Calculated properties

Crystal, Symmetry, Case, Theory, Remark, Result
t-Hf0.5Zr0.5O2 (P42/nmc), -, "film constrained in plane to the (001) net of the polar phase, biaxially strained by -1%, own lowest-energy orientation, alloy modeled by one Hf16Zr16O64 SQS", HSE06 on r2SCAN+rVV10 geometries, not checked against measurements, computed energy gap 6.0 eV
wurtzite GaN with Sc on 50% of the cation sites, -, "(0001) film at -2% biaxial strain, one quasi-random Ga24Sc24N48 cell, uniform polarization reversal through the layered hexagonal structure", HSE06 on r2SCAN+rVV10 geometries, -, computed energy gap (at the transition state) 2.7 eV
"charge-compensated Mg-doped HfO2, space group Pbcn (No. 60), 3.12% cation-site doping, 1.56% of O sites vacant", -, "zero pressure, one Hf31MgO63 SQS", LDA, not checked against measurements, computed energy gap (counting any defect levels) 4.1 eV
Yb-doped tetragonal (P42/nmc) ZrO2 with Yb on 18.8% of cation sites and compensating vacancies on 4.69% of O sites, -, "zero pressure, one Zr26Yb6O61 SQS", HSE06, "not checked against measurements; the tetragonal cell is distorted, and is tetragonal only on average; nearer to cubic than to tetragonal; 4f levels left out", computed energy gap (counting any defect levels) 5.4 eV
monoclinic (P21/c) ZrO2 with In on 6.25% of the cation sites and Nb on 6.25% of the cation sites, -, "stress-free, one quasi-random Zr28In2Nb2O64 cell", HSE06 on r2SCAN+rVV10 geometries, not checked against measurements, computed energy gap (counting any defect levels) 4.6 eV
GaN in the sodium chloride structure with Ca occupying 12.5% of the cation positions and 4.17% of the N positions left vacant to balance the charge, -, "zero pressure, one Ga42Ca6N46 SQS", HSE06 on r2SCAN+rVV10 geometries, this method missed its lab check, computed energy gap (counting any defect levels) 2.2 eV
"wurtzite-type ZnO with magnesium on 25% of the cation sites, segregated to every second (0001) plane", -, "Zn36Mg12O48 supercell, zero stress", r2SCAN, the same calculation in HSE06 missed its lab check, computed energy gap (counting any defect levels) 1.8 eV
"Al,Gd-codoped polar orthorhombic (Pca2_1) ZrO2 with Al on 6.25% and Gd on 6.25% of the cation sites and compensating vacancies on 3.12% of the O sites", -, "zero pressure, one Zr28Al2Gd2O62 SQS", HSE06, not checked against measurements; a more distorted form of the stress-free polar phase is lower; 4f levels left out, computed energy gap (counting any defect levels) 5.0 eV
halite-type Al0.67Sc0.33N with yttrium replacing 2.08% of the host cations, -, "zero pressure, one Al31Sc16YN48 SQS", HSE06 on r2SCAN+rVV10 geometries, this method missed its lab check, computed energy gap (counting any defect levels) 2.3 eV
polar Pca2₁ phase of ZrO2 with 3.12 cat.% Sr and compensating vacancies on 1.56% of O sites, -, "(001) film, +1% biaxial strain, Zr31SrO63 SQS cell, homogeneous polarization switching via Pbcm with O crossing the cation planes", HSE06 on r2SCAN+rVV10 geometries, -, computed energy gap (at the transition state) 4.7 eV
CdZrO3, R3c, -, HSE06 on r2SCAN+rVV10 geometries, -, computed energy gap 4.2 eV
"AlN, layered hexagonal, buckling suppressed by constraint, Gd dopant on 8.33% of cation sites", -, "Al44Gd4N48 SQS supercell, one configuration, coherent with wurtzite (0001) at 0% biaxial strain", LDA, the same calculation in HSE06 missed its lab check; 4f levels left out, computed energy gap (counting any defect levels) 2.4 eV
"AlN, layered hexagonal, buckling suppressed by constraint, Er dopant on 4.17% of cation sites", -, "zero pressure, one Al46Er2N48 SQS", r2SCAN, the same calculation in HSE06 missed its lab check; 4f levels left out, computed energy gap (counting any defect levels) 3.7 eV
wurtzite-structure GaN with 16.7% of its cation sites occupied by Sc, -, "cell relaxed to zero stress, single Ga40Sc8N48 SQS, lowest-energy polarization inversion path found with no imposed uniformity, 48 f.u.", HSE06 on r2SCAN+rVV10 geometries, -, computed energy gap (at the transition state) 3.2 eV
"polar orthorhombic (Pca2_1) Hf0.5Zr0.5O2, Si on 3.12% of cation sites, uncompensated O vacancies on 1.56% of O sites", -, "σ = 0, one Zr16Hf15SiO63 SQS supercell, coherent polarization reversal with polar/spacer layer exchange", HSE06 on r2SCAN+rVV10 geometries, the band's highest image may be no saddle, computed energy gap (at the transition state) 2.3 eV
"HfO2 with the monoclinic P21/c structure, Er acceptors on 6.25% of the cation sublattice, O-site vacancies (1.56%) providing charge compensation", -, "film constrained in plane to the (001) net of the polar phase, biaxially strained by +2%, own lowest-energy orientation, alloy modeled by one Hf30Er2O63 SQS", r2SCAN, not checked against measurements; 4f levels left out, computed energy gap (counting any defect levels) 4.3 eV